First-principles data

Q: What does GGA-PBEsol give for the (010) As4MoV surface [Cm] (6.5 Å film)?
A: The surface energy is 1.63 J/m².